Relaxed structures from a DFT study of a Si dangling bond (backed by three C) near the interface of SiO2 on 4H-SiC(11-20)

They can include metastable forms and reference structures, such as a clean host or a free molecule. Learned potentials proposed many of the starting structures, and made any amorphous part.

A reaction's end (C80H5O57Si106, charge +1), relaxed in r2SCAN:
248
Lattice="10.6618 0 0 0 10.0772 0 0.455 0.5969 26.1351" pbc="T T T"
C 8.104 2.119 0.518
Si 2.805 0.163 0.615
C 2.827 2.085 0.581
C 6.42 9.525 0.611
Si 8.12 0.217 0.706
Si 4.573 5.196 0.714
C 4.553 7.085 0.658
C 10.051 7.227 0.737
Si 6.345 7.63 0.656
Si 1.023 2.641 0.766
Si 6.331 2.73 0.763
C 0.935 4.537 0.774
C 6.338 4.602 0.81
Si 9.922 5.358 0.777
C 1.087 9.52 0.751
Si 1.176 7.676 0.882
Si 9.022 2.736 2.129
Si 0.127 0.178 2.218
Si 5.449 0.156 2.155
Si 3.7 2.675 2.179
C 3.686 4.559 2.237
C 7.271 7.114 2.218
Si 3.72 7.719 2.245
Si 9.047 7.777 2.227
C 3.675 9.623 2.192
C 9.015 9.664 2.225
C 5.463 2.044 2.255
C 0.121 2.062 2.26
C 9.028 4.626 2.264
Si 1.913 5.169 2.282
Si 7.25 5.229 2.3
C 1.983 7.039 2.369
Si 2.802 0.173 3.742
C 2.796 2.065 3.739
C 8.135 2.094 3.718
C 6.358 9.622 3.723
Si 8.129 0.201 3.752
Si 1.014 2.686 3.789
Si 6.353 2.688 3.777
C 1.018 4.567 3.815
C 6.35 4.578 3.81
Si 4.579 5.205 3.775
Si 9.911 5.219 3.799
C 4.612 7.105 3.774
C 9.916 7.12 3.781
Si 1.036 7.725 3.817
Si 6.38 7.738 3.758
C 1.028 9.615 3.762
Si 0.134 0.173 5.302
Si 5.466 0.172 5.278
C 0.13 2.064 5.325
C 5.465 2.065 5.315
Si 3.687 2.688 5.286
Si 9.018 2.699 5.285
C 3.689 4.578 5.316
C 9.02 4.585 5.33
Si 1.914 5.208 5.332
Si 7.244 5.214 5.329
C 1.923 7.104 5.347
C 7.254 7.11 5.309
Si 3.7 7.729 5.303
Si 9.025 7.739 5.31
C 3.69 9.618 5.291
C 9.015 9.63 5.299
Si 2.8 0.171 6.83
Si 8.129 0.177 6.835
C 2.797 2.066 6.836
C 8.128 2.072 6.839
Si 6.351 2.692 6.849
Si 4.581 5.21 6.847
C 4.586 7.105 6.843
Si 6.36 7.732 6.838
C 6.353 9.621 6.832
Si 1.019 2.691 6.857
C 1.024 4.579 6.872
C 6.355 4.58 6.867
Si 9.911 5.215 6.855
C 9.915 7.111 6.854
Si 1.029 7.732 6.863
C 1.022 9.62 6.85
C 5.46 2.067 8.399
C 10.79 2.07 8.408
Si 3.684 2.69 8.369
Si 9.014 2.695 8.38
C 3.691 4.577 8.393
C 9.023 4.583 8.395
Si 1.916 5.212 8.398
Si 7.248 5.214 8.39
C 1.92 7.107 8.402
C 7.251 7.108 8.383
Si 3.696 7.728 8.371
Si 9.026 7.734 8.383
C 3.686 9.617 8.379
C 9.015 9.623 8.383
Si 5.463 10.249 8.372
Si 10.791 10.252 8.385
C 2.785 2.058 9.912
C 8.122 2.069 9.931
Si 1.01 2.696 9.945
Si 6.349 2.692 9.933
C 1.03 4.581 9.947
C 6.361 4.58 9.939
Si 4.588 5.21 9.918
Si 9.916 5.214 9.92
C 4.592 7.101 9.905
C 9.922 7.108 9.926
Si 1.031 7.733 9.928
Si 6.368 7.731 9.912
C 1.013 9.625 9.935
C 6.347 9.621 9.922
Si 2.791 10.24 9.911
Si 8.126 10.25 9.916
Si 3.677 2.687 11.413
C 7.28 7.109 11.45
Si 3.703 7.714 11.426
C 5.445 2.068 11.495
C 10.773 2.084 11.518
Si 9.002 2.696 11.463
C 3.696 4.564 11.469
C 9.036 4.583 11.463
Si 1.926 5.217 11.474
Si 7.262 5.214 11.46
C 1.929 7.108 11.467
Si 9.052 7.739 11.46
C 3.68 9.606 11.459
C 9.008 9.626 11.461
Si 5.447 10.249 11.454
Si 10.783 10.259 11.473
C 2.719 2.026 12.935
C 4.648 7.042 12.91
C 8.089 2.048 13.013
Si 6.35 2.697 13.034
C 6.381 4.575 13.027
Si 4.614 5.179 12.986
Si 9.945 5.238 12.976
C 9.953 7.118 13.014
Si 1.071 7.747 13.014
Si 6.391 7.738 12.962
C 0.999 9.624 13.016
C 6.308 9.632 12.995
Si 2.768 10.208 12.989
Si 8.09 10.225 12.993
Si 0.994 2.738 13.062
C 1.082 4.628 13.057
Si 3.672 2.702 14.257
Si 3.859 7.678 14.412
Si 8.979 2.736 14.461
C 9.039 4.614 14.492
Si 7.292 5.301 14.507
C 2.075 7.217 14.545
C 7.259 7.159 14.517
Si 9.021 7.703 14.541
C 3.723 9.521 14.484
C 8.986 9.558 14.479
Si 10.694 10.215 14.518
C 5.34 2.035 14.605
C 10.725 2.037 14.59
C 3.718 4.5 14.62
Si 1.968 5.347 14.603
Si 5.454 10.199 14.58
H 8.498 9.938 15.385
O 4.757 7.257 15.747
O 0.962 5.053 15.839
O 3.052 9.511 15.808
O 6.195 9.466 15.847
H 3.107 1.814 15.935
H 2.466 2.244 15.861
O 5.412 2.667 15.93
O 6.443 4.971 15.866
Si 10.013 5.317 15.935
O 9.706 6.927 15.866
O 0.564 9.481 15.877
O 8.477 2.333 15.985
O 0.372 2.431 15.999
Si 4.993 4.285 16.037
Si 6.296 7.816 15.995
Si 1.781 8.415 15.982
Si 9.707 2.799 16.97
O 9.615 4.418 17.233
O 4.335 4.628 17.446
O 6.944 7.471 17.438
O 1.66 7.607 17.358
O 9.724 2.049 18.358
Si 7.167 8.111 18.934
Si 4.541 4.289 19.018
Si 1.728 7.794 18.967
O 8.61 8.862 18.973
O 5.858 9.046 19.137
O 3.304 8.052 19.215
O 3.95 2.831 19.282
O 6.114 4.306 19.347
O 0.625 8.92 19.353
O 3.743 10.447 19.613
O 1.4 6.47 19.845
Si 9.323 2.102 19.929
O 3.758 5.349 19.916
Si 4.413 9.025 19.862
Si 9.829 9.197 20.014
O 7.77 2.452 20.122
O 7.194 7.07 20.157
Si 3.294 1.741 20.256
O 1.698 1.964 20.258
O 9.675 0.648 20.482
Si 6.878 3.686 20.641
O 10.17 3.2 20.748
Si 2.463 5.706 20.816
Si 0.994 2.964 21.321
O 7.739 4.853 21.327
O 1.762 4.383 21.396
O 9.722 8.377 21.389
O 4.602 8.641 21.415
Si 7.173 6.336 21.603
O 5.802 3.227 21.729
O 3.712 1.783 21.81
O 3.01 6.619 22.04
O 5.651 6.343 22.166
Si 4.412 7.364 22.394
Si 5.003 2.203 22.67
O 8.108 6.987 22.747
O 1.017 2.287 22.798
Si 8.987 8.34 22.824
O 5.902 0.917 22.982
O 7.993 9.572 23.126
Si 7.196 0.658 23.919
O 8.078 2.025 23.922
O 4.424 7.895 23.913
O 4.547 2.911 24.035
O 10.044 3.771 24.045
O 10.137 8.273 23.967
Si 0.86 3.129 24.169
O 2.227 4.018 24.339
O 7.593 4.561 24.43
Si 8.645 3.303 24.74
Si 3.643 3.671 25.119
Si 3.967 8.355 25.38
Si 10.306 8.981 25.403
O 6.478 10.471 25.378
O 4.318 5.101 25.529
Si 7.77 5.796 25.499
O 7.452 7.421 25.463
O 0.972 9.957 25.524
O 3.876 9.994 25.479
O 9.152 10.116 25.521
O 0.759 2.452 25.641
H 6.014 2.882 25.738
O 9.38 5.652 25.676
O 2.479 7.745 25.702
H 1.917 5.53 26.039

A reaction's end (C80H5O57Si106, charge +1), relaxed in HSE06:
248
Lattice="10.6618 0 0 0 10.0772 0 0.455 0.5969 26.1351" pbc="T T T"
C 8.105 2.115 0.539
Si 2.8 0.153 0.632
C 2.824 2.075 0.6
C 6.416 9.52 0.615
Si 8.118 0.21 0.725
Si 4.573 5.187 0.732
C 4.551 7.075 0.665
Si 6.343 7.621 0.671
Si 1.024 2.636 0.783
Si 6.331 2.726 0.78
C 0.936 4.532 0.793
C 6.337 4.596 0.835
Si 9.924 5.353 0.801
C 10.051 7.221 0.752
C 1.079 9.514 0.759
Si 1.175 7.67 0.901
Si 9.021 2.729 2.146
Si 5.449 0.148 2.163
Si 0.127 0.171 2.23
Si 3.699 2.667 2.193
C 7.272 7.108 2.229
Si 9.048 7.772 2.241
C 3.675 9.616 2.202
C 9.015 9.658 2.238
C 5.462 2.035 2.266
C 0.119 2.055 2.272
C 3.686 4.551 2.25
C 9.028 4.62 2.281
Si 1.914 5.162 2.297
Si 7.252 5.225 2.319
Si 3.721 7.712 2.254
C 1.986 7.032 2.382
C 2.794 2.059 3.746
C 8.134 2.088 3.727
C 6.358 9.617 3.728
Si 2.802 0.167 3.75
Si 8.128 0.196 3.762
Si 1.014 2.68 3.798
Si 6.352 2.682 3.785
C 1.019 4.561 3.826
C 6.351 4.572 3.821
Si 4.581 5.2 3.785
Si 9.914 5.214 3.811
C 4.615 7.099 3.78
C 9.918 7.115 3.789
Si 1.038 7.72 3.827
Si 6.381 7.733 3.767
C 1.03 9.61 3.77
Si 0.135 0.169 5.307
Si 5.466 0.168 5.282
C 0.129 2.059 5.331
C 5.464 2.06 5.319
Si 3.687 2.684 5.291
Si 9.019 2.694 5.291
C 3.69 4.574 5.321
C 9.021 4.581 5.336
Si 1.917 5.205 5.339
Si 7.246 5.21 5.336
C 7.257 7.105 5.313
Si 3.703 7.725 5.307
Si 9.027 7.735 5.315
C 3.691 9.613 5.295
C 9.016 9.626 5.303
C 1.926 7.1 5.353
Si 2.801 0.169 6.832
Si 8.13 0.175 6.835
C 2.797 2.063 6.834
C 8.128 2.068 6.838
Si 4.583 5.208 6.849
C 4.59 7.102 6.843
Si 6.363 7.73 6.839
C 6.354 9.618 6.831
Si 1.021 2.688 6.858
Si 6.352 2.689 6.85
C 1.026 4.576 6.874
C 6.356 4.577 6.868
Si 9.915 5.212 6.857
C 9.919 7.108 6.854
Si 1.032 7.729 6.866
C 1.024 9.618 6.852
C 5.461 2.065 8.393
C 10.79 2.068 8.406
Si 3.685 2.688 8.366
Si 9.016 2.693 8.376
C 3.694 4.576 8.389
C 9.024 4.581 8.391
Si 1.921 5.211 8.396
Si 7.25 5.212 8.389
C 1.924 7.106 8.401
C 7.255 7.106 8.379
Si 3.7 7.727 8.369
Si 9.028 7.733 8.379
C 3.688 9.615 8.376
C 9.018 9.621 8.379
Si 5.463 10.248 8.368
Si 10.793 10.251 8.383
C 2.791 2.061 9.901
C 8.122 2.068 9.921
Si 1.019 2.694 9.936
Si 6.347 2.691 9.926
C 1.033 4.581 9.941
C 6.364 4.579 9.932
Si 4.59 5.208 9.915
Si 9.921 5.214 9.91
C 4.596 7.101 9.899
C 9.928 7.108 9.916
Si 1.036 7.734 9.924
Si 6.369 7.731 9.905
C 1.017 9.626 9.932
C 6.35 9.621 9.914
Si 2.796 10.245 9.907
Si 8.125 10.251 9.906
Si 3.675 2.684 11.419
Si 9.004 2.697 11.446
C 9.037 4.583 11.449
C 7.284 7.109 11.439
Si 3.711 7.718 11.42
Si 9.052 7.741 11.441
C 9.011 9.628 11.449
Si 5.448 10.254 11.443
C 5.449 2.07 11.477
C 10.773 2.084 11.509
C 3.7 4.566 11.457
Si 1.938 5.219 11.459
Si 7.259 5.214 11.451
C 1.935 7.111 11.461
C 3.683 9.607 11.452
Si 10.785 10.259 11.464
C 2.739 2.036 12.907
Si 9.952 5.241 12.945
C 4.654 7.041 12.899
Si 6.389 7.746 12.945
C 8.09 2.052 12.991
Si 1.036 2.736 13.021
Si 6.329 2.691 13.025
C 1.085 4.629 13.041
C 6.383 4.575 13.012
Si 4.605 5.166 12.989
C 9.958 7.119 12.99
Si 1.077 7.748 13.004
C 1.003 9.63 13.011
C 6.31 9.636 12.982
Si 2.774 10.231 12.979
Si 8.087 10.229 12.972
Si 3.584 2.604 14.413
Si 8.966 2.749 14.42
Si 3.865 7.683 14.397
C 9.035 4.619 14.468
Si 7.275 5.316 14.483
C 2.068 7.204 14.545
C 7.271 7.172 14.501
Si 9.027 7.715 14.5
C 3.714 9.524 14.482
C 8.996 9.572 14.461
Si 10.708 10.208 14.509
C 5.361 2.045 14.558
C 10.716 2.052 14.567
C 3.733 4.503 14.581
Si 2.016 5.333 14.565
Si 5.447 10.222 14.567
H 8.492 9.93 15.365
H 2.879 2.105 15.618
O 4.767 7.274 15.73
O 0.962 4.933 15.799
O 9.755 6.938 15.817
O 3.057 9.488 15.789
O 6.205 9.479 15.822
O 5.481 2.695 15.854
O 6.441 5.008 15.852
Si 10.004 5.34 15.876
O 0.572 9.49 15.873
O 8.451 2.337 15.955
O 0.334 2.503 16.019
H 0.873 3.352 15.998
Si 4.997 4.282 15.989
Si 6.3 7.836 15.975
Si 1.79 8.418 15.97
Si 9.53 2.866 17.019
O 9.593 4.472 17.205
O 1.656 7.609 17.346
O 4.362 4.59 17.424
O 6.949 7.507 17.425
O 9.608 2.106 18.375
Si 7.155 8.127 18.927
Si 4.549 4.263 18.993
Si 1.724 7.788 18.954
O 8.595 8.881 18.989
O 5.842 9.048 19.148
O 3.296 8.039 19.218
O 3.976 2.805 19.282
O 0.612 8.901 19.343
O 6.115 4.284 19.361
O 3.698 10.432 19.608
O 1.398 6.457 19.819
O 3.744 5.318 19.88
Si 4.393 9.026 19.862
Si 9.296 2.114 19.981
Si 9.829 9.197 20.015
O 7.193 7.072 20.137
O 7.751 2.446 20.216
Si 3.297 1.737 20.257
O 1.708 1.994 20.266
O 9.703 0.658 20.458
Si 6.851 3.698 20.682
O 10.175 3.209 20.754
Si 2.469 5.705 20.79
Si 1.002 2.983 21.332
O 7.72 4.874 21.336
O 1.754 4.404 21.398
O 9.73 8.409 21.405
O 4.577 8.662 21.419
Si 7.167 6.364 21.594
O 3.729 1.764 21.805
O 5.774 3.263 21.772
O 3.016 6.621 22.006
O 5.65 6.382 22.157
Si 4.398 7.381 22.392
Si 4.995 2.204 22.69
O 8.105 7.017 22.729
O 1.022 2.313 22.808
Si 8.991 8.36 22.836
O 5.921 0.94 23
O 8.001 9.59 23.143
Si 7.206 0.67 23.945
O 4.39 7.893 23.915
O 8.091 2.028 23.955
O 10.133 8.28 23.981
O 4.517 2.887 24.055
O 10.046 3.771 24.07
Si 0.862 3.139 24.189
O 2.224 4.026 24.367
O 7.599 4.558 24.461
Si 8.653 3.305 24.775
Si 3.637 3.663 25.145
Si 3.957 8.348 25.392
Si 10.304 8.977 25.422
O 6.487 10.472 25.398
Si 7.773 5.787 25.531
O 7.451 7.406 25.483
O 3.872 9.984 25.498
O 9.149 10.108 25.542
O 4.325 5.085 25.55
O 0.966 9.953 25.553
O 0.765 2.452 25.654
H 6.015 2.887 25.749
O 9.38 5.64 25.704
O 2.472 7.742 25.72
H 1.915 5.526 26.057

A reaction's end (C80H5O57Si106, charge +1), relaxed in HSE06:
248
Lattice="10.6618 0 0 0 10.0772 0 0.455 0.5969 26.1351" pbc="T T T"
C 8.105 2.113 0.543
Si 2.8 0.151 0.631
C 2.829 2.075 0.595
C 6.417 9.518 0.621
Si 8.118 0.209 0.728
Si 4.573 5.188 0.736
C 4.551 7.075 0.67
Si 6.344 7.619 0.674
Si 1.027 2.635 0.779
Si 6.332 2.724 0.783
C 0.936 4.53 0.794
C 6.337 4.594 0.838
Si 9.924 5.351 0.802
C 10.051 7.219 0.753
C 1.079 9.512 0.759
Si 1.176 7.669 0.901
Si 9.022 2.727 2.146
Si 5.449 0.146 2.166
Si 0.127 0.169 2.23
Si 3.7 2.665 2.191
C 7.273 7.106 2.233
Si 9.048 7.77 2.242
C 3.675 9.614 2.204
C 9.016 9.656 2.241
C 5.462 2.033 2.269
C 0.121 2.053 2.271
C 3.686 4.549 2.253
C 9.029 4.618 2.283
Si 1.914 5.16 2.298
Si 7.253 5.223 2.321
Si 3.72 7.711 2.256
C 1.986 7.03 2.384
C 2.794 2.057 3.747
C 8.134 2.086 3.729
C 6.358 9.614 3.731
Si 2.801 0.165 3.75
Si 8.128 0.194 3.763
Si 1.014 2.678 3.798
Si 6.352 2.68 3.787
C 1.018 4.559 3.828
C 6.35 4.57 3.824
Si 4.58 5.198 3.786
Si 9.914 5.212 3.812
C 4.615 7.097 3.782
C 9.918 7.113 3.792
Si 1.038 7.718 3.827
Si 6.381 7.73 3.769
C 1.029 9.607 3.77
Si 0.134 0.166 5.307
Si 5.465 0.165 5.283
C 0.128 2.057 5.331
C 5.463 2.058 5.322
Si 3.686 2.681 5.291
Si 9.018 2.692 5.292
C 3.689 4.571 5.324
C 9.02 4.578 5.338
Si 1.916 5.202 5.339
Si 7.246 5.207 5.337
C 7.256 7.103 5.316
Si 3.702 7.722 5.307
Si 9.026 7.733 5.317
C 3.69 9.611 5.296
C 9.015 9.623 5.305
C 1.926 7.097 5.354
Si 2.799 0.165 6.831
Si 8.128 0.172 6.837
C 2.795 2.06 6.837
C 8.126 2.065 6.841
C 4.588 7.099 6.845
Si 6.362 7.727 6.84
C 6.353 9.615 6.833
Si 1.018 2.685 6.859
Si 6.351 2.686 6.852
C 1.025 4.573 6.875
C 6.355 4.574 6.871
Si 4.582 5.205 6.85
Si 9.913 5.209 6.859
C 9.918 7.105 6.857
Si 1.031 7.726 6.866
C 1.022 9.614 6.852
C 5.458 2.062 8.397
C 10.788 2.064 8.406
Si 3.683 2.685 8.366
Si 9.013 2.69 8.379
C 3.691 4.572 8.392
C 9.023 4.577 8.394
Si 1.917 5.207 8.397
Si 7.25 5.209 8.39
C 1.923 7.102 8.401
C 7.254 7.103 8.381
Si 3.697 7.723 8.368
Si 9.027 7.729 8.381
C 3.687 9.612 8.376
C 9.015 9.618 8.38
Si 5.462 10.244 8.369
Si 10.791 10.248 8.382
C 2.783 2.054 9.905
C 8.119 2.065 9.926
Si 1.009 2.691 9.94
Si 6.348 2.688 9.927
C 1.031 4.577 9.942
C 6.362 4.576 9.935
Si 4.59 5.206 9.913
Si 9.918 5.21 9.914
C 4.595 7.097 9.899
C 9.925 7.104 9.92
Si 1.033 7.729 9.923
Si 6.37 7.727 9.906
C 1.014 9.621 9.928
C 6.348 9.617 9.915
Si 2.79 10.237 9.904
Si 8.125 10.246 9.909
Si 3.675 2.684 11.402
C 7.284 7.106 11.44
Si 3.705 7.712 11.416
Si 9.055 7.736 11.45
C 3.681 9.603 11.447
C 9.009 9.623 11.449
Si 5.446 10.247 11.441
C 5.443 2.066 11.485
C 10.771 2.081 11.509
Si 9.001 2.693 11.454
C 3.697 4.562 11.461
C 9.037 4.58 11.454
Si 1.928 5.215 11.465
Si 7.264 5.211 11.452
C 1.932 7.105 11.458
Si 10.782 10.257 11.461
C 2.715 2.023 12.92
C 4.652 7.041 12.895
Si 6.393 7.738 12.948
C 8.088 2.045 13.001
Si 0.991 2.735 13.049
Si 6.349 2.694 13.02
C 1.084 4.626 13.044
C 6.383 4.572 13.015
Si 4.616 5.177 12.975
Si 9.947 5.237 12.961
C 9.957 7.117 12.999
Si 1.074 7.747 13.001
C 1 9.623 13
C 6.309 9.631 12.979
Si 2.768 10.206 12.974
Si 8.09 10.223 12.977
Si 3.675 2.705 14.232
Si 8.982 2.737 14.445
Si 3.864 7.682 14.393
C 9.04 4.615 14.473
Si 7.292 5.304 14.49
C 2.081 7.22 14.53
C 7.261 7.161 14.502
Si 9.023 7.702 14.521
C 3.717 9.525 14.472
C 8.986 9.558 14.461
Si 10.693 10.215 14.497
C 5.342 2.039 14.585
C 10.727 2.039 14.58
C 3.72 4.501 14.602
Si 1.972 5.35 14.583
Si 5.45 10.201 14.557
H 8.498 9.937 15.366
O 4.761 7.269 15.727
H 2.499 2.256 15.825
O 6.441 4.977 15.846
O 0.965 5.062 15.816
O 9.706 6.927 15.842
O 3.051 9.517 15.775
O 6.196 9.473 15.82
H 3.137 1.819 15.907
O 5.422 2.668 15.891
Si 10.017 5.322 15.91
O 0.566 9.481 15.851
O 8.488 2.339 15.97
O 0.372 2.439 15.965
Si 4.999 4.281 16.015
Si 6.297 7.827 15.976
Si 1.785 8.423 15.963
Si 9.718 2.811 16.946
O 9.623 4.427 17.207
O 1.669 7.633 17.348
O 4.345 4.605 17.428
O 6.938 7.496 17.424
O 9.742 2.076 18.34
Si 7.154 8.119 18.926
Si 4.532 4.295 19.006
Si 1.713 7.812 18.958
O 8.591 8.873 18.98
O 5.84 9.039 19.142
O 3.279 8.082 19.23
O 3.94 2.846 19.291
O 0.599 8.923 19.338
O 6.097 4.318 19.357
O 3.756 10.469 19.618
O 1.389 6.486 19.831
Si 9.332 2.128 19.906
O 3.738 5.367 19.876
Si 4.401 9.04 19.87
Si 9.814 9.215 20.01
O 7.782 2.489 20.094
O 7.188 7.071 20.139
Si 3.301 1.755 20.27
O 1.707 1.97 20.281
O 9.666 0.67 20.454
Si 6.879 3.7 20.638
O 10.18 3.212 20.738
Si 2.457 5.722 20.793
Si 0.998 2.983 21.323
O 7.728 4.873 21.327
O 1.764 4.401 21.381
O 9.723 8.423 21.401
O 4.583 8.661 21.424
Si 7.168 6.357 21.592
O 5.827 3.218 21.736
O 3.73 1.796 21.818
O 3.01 6.626 22.018
O 5.649 6.374 22.159
Si 4.401 7.378 22.394
Si 5.015 2.213 22.684
O 8.106 7.014 22.727
O 1.017 2.322 22.804
Si 8.987 8.361 22.832
O 5.909 0.932 23.017
O 7.993 9.584 23.153
O 4.397 7.889 23.919
Si 7.201 0.665 23.951
O 8.086 2.024 23.961
O 4.548 2.927 24.04
O 10.13 8.28 23.98
O 10.044 3.772 24.077
Si 0.862 3.139 24.187
O 2.228 4.022 24.367
O 7.597 4.555 24.465
Si 8.65 3.302 24.776
Si 3.646 3.668 25.137
Si 3.959 8.345 25.393
Si 10.303 8.975 25.421
O 6.485 10.47 25.407
Si 7.772 5.786 25.533
O 7.45 7.405 25.487
O 3.873 9.981 25.499
O 9.149 10.106 25.547
O 4.321 5.092 25.555
O 0.966 9.949 25.554
O 0.768 2.45 25.652
O 9.379 5.64 25.707
O 2.474 7.74 25.722
H 6.014 2.884 25.754
H 1.916 5.526 26.058
